First-principles data

Task: estimate the LDA result for the (100) surface of Ga2AsCl (Pmn21) (4.0 Å film).
Answer: electron affinity χ 4.2 eV

Q: What does revPBE+D3(BJ) give for rock salt CsBr (0 0 1) (Fm-3m) (10.8 Å film) (remark: doubtful: it includes the strain energy of another functional's geometry)?
A: The surface energy is 0.2 J m⁻².